compound	space group	case	theory	remark	result
α-PbO2-type SnO$_{2}$	Pbcn	Au$_{\mathrm{Sn}}$, Au doping level: 12.5%	mBJ	-	net spin magnetisation per cell 1 μB; maximum site-projected spin moment 0.384 μB
K2TlSbCl6	R3	neutral K vacancy (site 2 of 2), 30-atom cell	BLYP	doubtful: the moment doesn't fit the electron count, so bands are partly filled on this k-mesh	net spin magnetisation per cell 0.726 μB; maximum site-projected spin moment 0.085 μB
MnBi2S4	I41/amd	Ag substituting for Mn, 1 in 4	DFT (LDA)	-	net spin magnetisation per cell 4 μB; maximum site-projected spin moment 4.386 μB
B4 MgSe	-	Bi$_{\mathrm{Se}}$, 1 out of 36	DFT-r2SCAN	-	net spin magnetisation per cell 1 μB; maximum site-projected spin moment 0.325 μB
Cu$_{2}$ZnSiS$_{4}$	Pmn2$_{1}$	I$_{\mathrm{S}}$ (site 2 of 3), 1 out of 16	BLYP	-	net spin magnetisation per cell 1 μB; maximum site-projected spin moment 0.343 μB
La$_{3}$TaO$_{7}$	P$\bar{1}$	Cl$_{\mathrm{O}}$ (site 6 of 7), 1 out of 28	mTASK	-	net spin magnetisation per cell 1 μB; maximum site-projected spin moment 0.661 μB
Ba$_{4}$PI$_{5}$	P$\bar{1}$	Te$_{\mathrm{I}}$ (site 3 of 3), 1 out of 15	DFT-r2SCAN	-	net spin magnetisation per cell 1 μB
InGaZnO$_{4}$	R3m	Rh$_{\mathrm{Zn}}$, 1 out of 7	DFT (LDA)	doubtful: the moment doesn't fit the electron count, so bands are partly filled on this k-mesh	net spin magnetisation per cell 1.223 μB; maximum site-projected spin moment 0.905 μB
CsRbCd$_{2}$P$_{2}$	P$\bar{3}$m1	Ge$_{\mathrm{P}}$, 1 out of 8	DFT-PBEsol	doubtful	net spin magnetisation per cell 0.457 μB; maximum site-projected spin moment 0.097 μB
Cu$_{2}$O	Pn$\bar{3}$m	As$_{\mathrm{Cu}}$, 1 out of 16	SCAN+rVV10	doubtful: the moment doesn't fit the electron count, so bands are partly filled on this k-mesh	net spin magnetisation per cell 1.852 μB; maximum site-projected spin moment 0.388 μB
MgZn$_{2}$O$_{3}$	Amm2	Cu$_{\mathrm{Zn}}$ (site 3 of 4), 1 out of 8	DFT-r2SCAN	-	net spin magnetisation per cell 1 μB; maximum site-projected spin moment 0.664 μB
K$_{2}$TeBr$_{4}$I$_{2}$	I4/m	neutral I$_{\mathrm{Te}}$, 36-atom simulation cell	LAK	-	net spin magnetisation per cell 1 μB; maximum site-projected spin moment 0.257 μB
MgVF$_{6}$	R$\bar{3}$	Cl$_{\mathrm{F}}$, 1 out of 24	DFT-HSE06	-	net spin magnetisation per cell 4 μB; maximum site-projected spin moment 0.835 μB
bridgmanite (MgSiO$_{3}$)	Pnma	Br$_{\mathrm{O}}$ (4-fold site), 1 out of 24	DFT-PBEsol	doubtful	net spin magnetisation per cell 0.228 μB; maximum site-projected spin moment 0.011 μB
Na$_{2}$In$_{2}$SiS$_{6}$	Cc	I$_{\mathrm{S}}$ (site 1 of 6), 1 out of 24	MS1	-	net spin magnetisation per cell 1.002 μB; maximum site-projected spin moment 0.319 μB
Cs$_{2}$LiCrI$_{6}$	P$\bar{3}$m1	Se$_{\mathrm{I}}$, 1 out of 18	r²SCAN+rVV10	doubtful	net spin magnetisation per cell 8 μB; maximum site-projected spin moment 3.190 μB
VCdI$_{4}$	-	neutral Vac$_{\mathrm{Cd}}$ in a sheet, 36-atom simulation cell	DFT-HSE06	-	net spin magnetisation per cell 16 μB; maximum site-projected spin moment 2.815 μB
In$_{3}$GaSe$_{4}$	P$\bar{6}$m2	Sb$_{\mathrm{Se}}$ (site 1 of 4), 1 out of 24	r²SCAN+D4	doubtful	net spin magnetisation per cell 0.125 μB; maximum site-projected spin moment 0.034 μB
Ba4SrO5	I4/m	As substituting for O (next to 4 Ba and 2 Sr), 1 in 20	DFT (LDA)	-	net spin magnetisation per cell 1 μB; maximum site-projected spin moment 0.636 μB
Cd$_{6}$HgS$_{3}$Te$_{4}$	R3m	neutral V$_{\mathrm{Cd}}$ (site 1 of 6), 42-atom simulation cell	r²SCAN0	-	net spin magnetisation per cell 0.000 μB; maximum site-projected spin moment 0.135 μB
γ-H$_{4}$NI	-	S$_{\mathrm{I}}$, 1 out of 8	r²SCAN+rVV10	-	net spin magnetisation per cell 1 μB; maximum site-projected spin moment 0.506 μB
HfTi2VO8	Cm	neutral Ti vacancy (6-fold site), 36-atom cell	r²SCAN+D3(BJ)	-	net spin magnetisation per cell 1 μB; maximum site-projected spin moment 0.780 μB
pyrite-type GeN2	Pa-3	Nb substituting for Ge, 1 in 16	DFT-r2SCAN	-	net spin magnetisation per cell 1 μB
Co$_{2}$NiAg	I4/mmm	Pb$_{\mathrm{Ag}}$, 1 out of 9	DFT-PBEsol	doubtful	net spin magnetisation per cell 34.49 μB